compound & case & theory & remark & result \\
\hline
decomposition of adsorbed IrO(CH2CHCH2) to adsorbed IrO and adsorbed CH2CHCH2 on the Ir(211) surface & - & harmonic transition-state theory on optB88-vdW//rev-vdW-DF2 & the same calculation in rev-vdW-DF2 missed its lab check on barriers & log10 of the forward rate constant in s⁻¹ at 200 °C 10.1; log10 of the forward rate constant in s⁻¹ at 300 °C 10.6; log10 of the forward rate constant in s⁻¹ at 400 °C 11.0; log10 kb (s⁻¹ per site, unit coverages) at 300 °C 1.2 \\
reaction Si3H8* + Br* → SiH3SiH2SiH2* + HBr* on Si-terminated Mo3Si(110) & - & harmonic transition-state theory on RPBE//rev-vdW-DF2 & - & log10 of the forward rate constant in s⁻¹ at 200 °C, per site at unit coverages 0.7; log10 of the forward rate constant in s⁻¹ at 300 °C, per site at unit coverages 2.7; log10 of the forward rate constant in s⁻¹ at 400 °C, per site at unit coverages 4.2 \\
CH3N* → CH3* + N* on the Si-terminated tetragonal MoSi2(112) surface & - & harmonic transition-state theory on r2SCAN+rVV10//rev-vdW-DF2 & the same calculation in rev-vdW-DF2 missed its lab check on barriers & log10 of the forward rate constant in s⁻¹ at 200 °C -7.8; log10 of the forward rate constant in s⁻¹ at 300 °C -3.9; log10 of the forward rate constant in s⁻¹ at 400 °C -1.2 \\
the reaction Al(CH3)3I* + MoO2I* → Al(CH3)2I* + MoO2(CH3)I* on Mo(321) & - & harmonic transition-state theory on rev-vdW-DF2 & this method missed its lab check on barriers; only an estimate, as no saddle converged; further bonds break past the saddle & log10 of the forward rate constant in s⁻¹ at 200 °C, per site at unit coverages -0.4; log10 of the forward rate constant in s⁻¹ at 300 °C, per site at unit coverages 1.8; log10 of the forward rate constant in s⁻¹ at 400 °C, per site at unit coverages 3.3; log10 kb (s⁻¹ per site, unit coverages) at 300 °C -8.5 \\
the reaction CH2NH2* → CHNH2* + H* on Al-terminated γ-TiAl(110) & - & harmonic transition-state theory on rev-vdW-DF2 & this method missed its lab check on barriers & log10 of the forward rate constant in s⁻¹ at 200 °C 4.5; log10 of the forward rate constant in s⁻¹ at 300 °C 6.0; log10 of the forward rate constant in s⁻¹ at 400 °C 7.0; log10 kb (s⁻¹ per site, unit coverages) at 300 °C 3.6 \\
NH2(a) → NH(a) + H(a) on the Si-terminated (10-12) face of TaSi2 & - & harmonic transition-state theory on rev-vdW-DF2 & this method missed its lab check on barriers; the surface itself rearranges & log10 of the forward rate constant in s⁻¹ at 200 °C 1.3; log10 of the forward rate constant in s⁻¹ at 300 °C 3.4; log10 of the forward rate constant in s⁻¹ at 400 °C 4.9; log10 kb (s⁻¹ per site, unit coverages) at 300 °C 0.1 \\
SiCl3(a) → SiCl2(a) + Cl(a) on the Si-terminated (10-12) face of NbSi2 & - & harmonic transition-state theory on RPBE//rev-vdW-DF2 & - & log10 of the forward rate constant in s⁻¹ at 200 °C 10.4; log10 of the forward rate constant in s⁻¹ at 300 °C 10.7; log10 of the forward rate constant in s⁻¹ at 400 °C 11.0; log10 kb (s⁻¹ per site, unit coverages) at 300 °C 6.8 \\
reaction Cu(hfac)* + O* → Cu(CF3C(O)CC(CF3)O)* + OH* on Cu(111) & hfac: hexafluoroacetylacetonate & harmonic transition-state theory on optB88-vdW//rev-vdW-DF2 & the same calculation in rev-vdW-DF2 missed its lab check on barriers & log10 of the forward rate constant in s⁻¹ at 200 °C, per site at unit coverages -3.6; log10 of the forward rate constant in s⁻¹ at 300 °C, per site at unit coverages -0.7; log10 of the forward rate constant in s⁻¹ at 400 °C, per site at unit coverages 1.3; log10 kb (s⁻¹ per site, unit coverages) at 300 °C 1.5 \\
CH3CHCH(ads) → CH2CHCH(ads) + H(ads) on NiAl(110) with mixed Al/Ni termination & - & harmonic transition-state theory on RPBE//rev-vdW-DF2 & - & log10 of the forward rate constant in s⁻¹ at 200 °C -1.4; log10 of the forward rate constant in s⁻¹ at 300 °C 1.1; log10 of the forward rate constant in s⁻¹ at 400 °C 2.8; log10 kb (s⁻¹ per site, unit coverages) at 300 °C 5.0 \\
TiI4(ads) → TiI3(ads) + I(ads) on TiN(100) with mixed N/Ti termination & - & harmonic transition-state theory on RPBE//rev-vdW-DF2 & an adsorbed state has a lower form, perhaps behind a barrier; DFT didn't follow the whole path & log10 of the forward rate constant in s⁻¹ at 200 °C 10.0; log10 of the forward rate constant in s⁻¹ at 300 °C 10.3; log10 of the forward rate constant in s⁻¹ at 400 °C 10.6 \\
step in which adsorbed NH2 and adsorbed O react to give adsorbed NH and adsorbed OH on Rh(211) & - & harmonic transition-state theory on RPBE//rev-vdW-DF2 & - & log10 of the forward rate constant in s⁻¹ at 200 °C, per site at unit coverages -0.8; log10 of the forward rate constant in s⁻¹ at 300 °C, per site at unit coverages 1.5; log10 of the forward rate constant in s⁻¹ at 400 °C, per site at unit coverages 3.1; log10 kb (s⁻¹ per site, unit coverages) at 300 °C 3.3 \\
reaction Ta((CH3)3CN)(NH2)* → Ta((CH3)3CN)(NH)* + H* on N-terminated ε-TaN(10-11) & - & harmonic transition-state theory on optB88-vdW//rev-vdW-DF2 & the same calculation in rev-vdW-DF2 missed its lab check on barriers; the barrier may be too low, as DFT didn't follow the whole path & log10 of the forward rate constant in s⁻¹ at 200 °C 1.5; log10 of the forward rate constant in s⁻¹ at 300 °C 3.5; log10 of the forward rate constant in s⁻¹ at 400 °C 5.0; log10 kb (s⁻¹ per site, unit coverages) at 300 °C -3.2 \\
the reaction Ir(EtCp)* → Ir(cyclo[C(CHCH3)CHCHCHCH])* + H* on Si-terminated IrSi(011) (axes b < a < c) & - & harmonic transition-state theory on r2SCAN+rVV10//rev-vdW-DF2 & the same calculation in rev-vdW-DF2 missed its lab check on barriers; the barrier may be too low, as DFT didn't follow the whole path & log10 of the forward rate constant in s⁻¹ at 200 °C 3.2; log10 of the forward rate constant in s⁻¹ at 300 °C 4.9; log10 of the forward rate constant in s⁻¹ at 400 °C 6.1; log10 kb (s⁻¹ per site, unit coverages) at 300 °C 1.9 \\
reaction Ru(C2H5)Cp(CO)2* → Ru(CH3CH)Cp(CO)2* + H* on Ru(0001) precovered with 1.3 (Cp) per nm² & cell cross-section 1.59 nm^2 & harmonic transition-state theory on optB88-vdW//rev-vdW-DF2 & the same calculation in rev-vdW-DF2 missed its lab check on clean surfaces' barriers; may be too fast, as any rise to the separated fragments isn't counted & log10 of the forward rate constant in s⁻¹ at 200 °C 9.8; log10 of the forward rate constant in s⁻¹ at 300 °C 10.3; log10 of the forward rate constant in s⁻¹ at 400 °C 10.7; log10(reaction probability per collision from the gas) at 300 °C, site blocking by the layer ignored 0.0 \\
Rh(C2H5)F3(a) → RhF3(a) + C2H5(a), RhAl(110), Al/Rh termination & - & harmonic transition-state theory on RPBE//rev-vdW-DF2 & - & log10 of the forward rate constant in s⁻¹ at 200 °C 0.1; log10 of the forward rate constant in s⁻¹ at 300 °C 2.3; log10 of the forward rate constant in s⁻¹ at 400 °C 3.9; log10 kb (s⁻¹ per site, unit coverages) at 300 °C 10.0 \\
SiH3OH* → SiH2OH* + H* on the Si-terminated tetragonal WSi2(112) surface & - & harmonic transition-state theory on RPBE//rev-vdW-DF2 & - & log10 of the forward rate constant in s⁻¹ at 200 °C 8.2; log10 of the forward rate constant in s⁻¹ at 300 °C 8.8; log10 of the forward rate constant in s⁻¹ at 400 °C 9.2; log10 kb (s⁻¹ per site, unit coverages) at 300 °C 1.6; reactive sticking coefficient at 300 °C (log10) -8.1 \\
conversion of the ring species cyclo[CH2CH2CH2CH2CH2]* to cyclo[CH2CH2CH2CH2CH]* with release of H* onto W(110) & - & harmonic transition-state theory on RPBE//rev-vdW-DF2 & the reactant is unbound in this method, so this means little & log10 of the forward rate constant in s⁻¹ at 200 °C 5.7; log10 of the forward rate constant in s⁻¹ at 300 °C 6.8; log10 of the forward rate constant in s⁻¹ at 400 °C 7.7 \\
AlHBr(ads) → AlBr(ads) + H(ads) on Al3Sc(111) with mixed Al/Sc termination & - & harmonic transition-state theory on RPBE//rev-vdW-DF2 & - & log10 of the forward rate constant in s⁻¹ at 200 °C 10.0; log10 of the forward rate constant in s⁻¹ at 300 °C 10.6; log10 of the forward rate constant in s⁻¹ at 400 °C 11.0; log10 kb (s⁻¹ per site, unit coverages) at 300 °C 8.4 \\
reaction NH3* + Br* → NH2* + HBr* on Si-terminated C54-TiSi2(111) & - & harmonic transition-state theory on r2SCAN+rVV10//rev-vdW-DF2 & the same calculation in rev-vdW-DF2 missed its lab check on barriers & log10 of the forward rate constant in s⁻¹ at 200 °C, per site at unit coverages 1.3; log10 of the forward rate constant in s⁻¹ at 300 °C, per site at unit coverages 3.3; log10 of the forward rate constant in s⁻¹ at 400 °C, per site at unit coverages 4.7; log10 kb (s⁻¹ per site, unit coverages) at 300 °C 9.4 \\
CH3N(a) → CH2N(a) + H(a) on the Si-terminated (111) face of CoSi2 & - & harmonic transition-state theory on rev-vdW-DF2 & this method missed its lab check on barriers & log10 of the forward rate constant in s⁻¹ at 200 °C 6.2; log10 of the forward rate constant in s⁻¹ at 300 °C 7.3; log10 of the forward rate constant in s⁻¹ at 400 °C 8.0; log10 kb (s⁻¹ per site, unit coverages) at 300 °C 5.5 \\
Ta(CH3O)5* dissociation to Ta(CH3O)4* and CH3O* on Al-precovered, Al-terminated Al3Ta(110) (17.2 added atoms/nm²) & cell cross-section 1.86 nm^2 & harmonic transition-state theory on r2SCAN+rVV10//rev-vdW-DF2 & the same calculation in rev-vdW-DF2 missed its lab check on clean surfaces' barriers; the barrier may be too high, as the path starts above the reactants' lowest state; may be too fast, as any rise to the separated fragments isn't counted & log10 of the forward rate constant in s⁻¹ at 200 °C 2.0; log10 of the forward rate constant in s⁻¹ at 300 °C 3.6; log10 of the forward rate constant in s⁻¹ at 400 °C 4.7; reactive sticking coefficient at 300 °C (log10) 0.0 \\
the reaction TiF4* + AlCl3* → AlCl3F* + TiF3* on Al-terminated Al3Ti(110) & - & harmonic transition-state theory on RPBE//rev-vdW-DF2 & - & log10 of the forward rate constant in s⁻¹ at 200 °C, per site at unit coverages 1.8; log10 of the forward rate constant in s⁻¹ at 300 °C, per site at unit coverages 3.8; log10 of the forward rate constant in s⁻¹ at 400 °C, per site at unit coverages 5.1; log10 kb (s⁻¹ per site, unit coverages) at 300 °C 11.6 \\
surface reaction Mo(HCl)(NH)Cl3(ads) → Mo(NH)Cl3(ads) + HCl(ads) on Mo/N-terminated β-Mo2N(001) & - & harmonic transition-state theory on RPBE//rev-vdW-DF2 & only an estimate, as no saddle converged & log10 of the forward rate constant in s⁻¹ at 200 °C 11.0; log10 of the forward rate constant in s⁻¹ at 300 °C 11.4; log10 of the forward rate constant in s⁻¹ at 400 °C 11.6 \\
reaction AlH3(N(CH3)3)* → AlH2(N(CH3)3)* + H* on Al-terminated RuAl(100) precovered with 2.5 acac per nm² & 1.61 nm² cell, acac: acetylacetonate & harmonic transition-state theory on r2SCAN+rVV10//rev-vdW-DF2 & the same calculation in rev-vdW-DF2 missed its lab check on clean surfaces' barriers; may be too fast, as any rise to the separated fragments isn't counted & log10 of the forward rate constant in s⁻¹ at 200 °C 3.4; log10 of the forward rate constant in s⁻¹ at 300 °C 5.1; log10 of the forward rate constant in s⁻¹ at 400 °C 6.3; log10(reaction probability per collision from the gas) at 300 °C, site blocking by the layer ignored 0.0 \\
CH2C(O)CHC(CH2)O* → CH2C(O)CHC(CH)O* + H* on Co(0001) & - & harmonic transition-state theory on r2SCAN+rVV10//rev-vdW-DF2 & the same calculation in rev-vdW-DF2 missed its lab check on barriers & log10 of the forward rate constant in s⁻¹ at 200 °C 4.2; log10 of the forward rate constant in s⁻¹ at 300 °C 5.8; log10 of the forward rate constant in s⁻¹ at 400 °C 7.0 \\
AlH(CH3)2* dissociation into AlH(CH3)* and CH3* on the Al-terminated θ-CuAl2(001) surface & - & harmonic transition-state theory on optB88-vdW//rev-vdW-DF2 & the same calculation in rev-vdW-DF2 missed its lab check on barriers & log10 of the forward rate constant in s⁻¹ at 200 °C 9.1; log10 of the forward rate constant in s⁻¹ at 300 °C 9.5; log10 of the forward rate constant in s⁻¹ at 400 °C 9.8; log10 kb (s⁻¹ per site, unit coverages) at 300 °C 8.3; reactive sticking coefficient at 300 °C (log10) 0.0 \\
reaction iPr-amd* → CH3CH(CH3)NC(CH3)NC(CH3)CH3* + H* on Ni-terminated δ-Ni2Si(100) (axes b < a < c) & iPr-amd: N,N'-diisopropylacetamidinate & harmonic transition-state theory on optB88-vdW//rev-vdW-DF2 & the same calculation in rev-vdW-DF2 missed its lab check on barriers & log10 of the forward rate constant in s⁻¹ at 200 °C 3.0; log10 of the forward rate constant in s⁻¹ at 300 °C 4.8; log10 of the forward rate constant in s⁻¹ at 400 °C 6.1; log10 kb (s⁻¹ per site, unit coverages) at 300 °C 6.0 \\
SiH2F2(a) → SiH2F(a) + F(a) on the Si-terminated (111) face of NiSi2 & - & harmonic transition-state theory on optB88-vdW//rev-vdW-DF2 & the same calculation in rev-vdW-DF2 missed its lab check on barriers & log10 of the forward rate constant in s⁻¹ at 200 °C 1.6; log10 of the forward rate constant in s⁻¹ at 300 °C 3.3; log10 of the forward rate constant in s⁻¹ at 400 °C 4.6; log10 kb (s⁻¹ per site, unit coverages) at 300 °C -1.0; reactive sticking coefficient at 300 °C (log10) -9.6 \\
hydrogen transfer from adsorbed SiH3 to the Si-terminated TiSi(210) surface (b < c < a setting) to form adsorbed SiH2 & - & harmonic transition-state theory on RPBE//rev-vdW-DF2 & - & log10 of the forward rate constant in s⁻¹ at 200 °C 11.0; log10 of the forward rate constant in s⁻¹ at 300 °C 11.4; log10 of the forward rate constant in s⁻¹ at 400 °C 11.7; log10 kb (s⁻¹ per site, unit coverages) at 300 °C 12.2 \\
the reaction RhCl(PF3)2* + SiCl3* → Rh(PF3)2* + SiCl4* on Si-terminated MnP-type RhSi(011) (axes b < a < c) & - & harmonic transition-state theory on r2SCAN+rVV10//rev-vdW-DF2 & the same calculation in rev-vdW-DF2 missed its lab check on barriers; further bonds break past the saddle & log10 of the forward rate constant in s⁻¹ at 200 °C, per site at unit coverages -1.8; log10 of the forward rate constant in s⁻¹ at 300 °C, per site at unit coverages 0.8; log10 of the forward rate constant in s⁻¹ at 400 °C, per site at unit coverages 2.6; log10 kb (s⁻¹ per site, unit coverages) at 300 °C 8.2 \\
loss of SiH3 from adsorbed cyclo[C(CH2CH3)(SiH3)CHCHCHCH] to give EtCp(ads) and SiH3(ads) on CsCl-type RuSi(110) with a terminating layer of Ru and Si & - & harmonic transition-state theory on RPBE//rev-vdW-DF2 & it probably has a faster way to split & log10 of the forward rate constant in s⁻¹ at 200 °C 5.6; log10 of the forward rate constant in s⁻¹ at 300 °C 7.2; log10 of the forward rate constant in s⁻¹ at 400 °C 8.3; log10 kb (s⁻¹ per site, unit coverages) at 300 °C 6.6; reactive sticking coefficient at 300 °C (log10) -7.5 \\